Calculated properties

We ran r2SCAN with HSE06 band edges on Sn vacancy in Ti2SnO6 [P-31m] (remark: further charges may be stable) and found that its number of singly occupied orbitals in the +2 charge state is 0.00, its number of singly occupied orbitals in the +1 charge state is 1, its number of singly occupied orbitals in the 0 charge state is 2 and its number of singly occupied orbitals in the -4 charge state is 0.00.
When the (Al_Si–P_Si) defect complex in zircon-type hafnium orthosilicate is calculated with r2SCAN (remark: Al_Si–P_Si(-2) has rearranged away from the named sites; Al_Si–P_Si(-4) has rearranged away from the named sites; some electrons of Al_Si–P_Si(-4) may be the host's own), the transition level ε(4-/2-) measured from the VBM is 5.87 eV.
We ran HSE06 on Al on Hf's site in Ba2HfO4 [I4/mmm] and found that its transition level ε(1-/0) measured from the VBM is 0.79 eV and its transition level ε(1-/0) measured down from the CBM is 4.07 eV.
We ran r2SCAN on the (001) surface plane of Sr2ScIrO6 [C2/m, No. 12] (terminated by a half-occupied layer of Sc, with O beneath) and found that its E_vac − EF is 2.19 eV.
We ran r2SCAN+rVV10 with HSE06 band edges on Li_Sr in SrCuSb [P63/mmc, No. 194] (at the allowed chemical potentials that minimize its formation energy) and found that its ΔHf (EF = E_VBM + Eg/2) is 0.13 eV.
When S on O's site in Ge(SeO3)2 [Pa-3] is calculated with DD-RSH-CAM (remark: further charges may be stable), the transition level ε(2+/4+) measured from the VBM is 2.08 eV, the transition level ε(2+/4+) measured down from the CBM is 4.87 eV, the transition level ε(0/2+) measured from the VBM is 2.26 eV, the transition level ε(0/2+) measured down from the CBM is 4.69 eV, the transition level ε(1-/0) measured from the VBM is 5.99 eV and the transition level ε(1-/0) measured down from the CBM is 0.96 eV.
When the (110) surface plane of AgNi(CO3)2 [C2/c, No. 15] (terminated by a half-occupied layer of O, with a half-occupied layer of O and C beneath) is calculated with r2SCAN+U, the vertical relaxation of surface oxygen (negative towards the centre of the slab) is -0.30 Å.
We ran r2SCAN with HSE06 band edges on Va_O in zinc oxysulfate (Zn3O(SO4)2) [P21/m, No. 11] (Wyckoff 2e, fractional coordinates (0.98, 0.25, 0.51), defect formation energy minimized over allowed chemical potentials) (remark: further charges may be stable) and found that its ΔHf (EF = E_VBM + Eg/2) is 0.97 eV.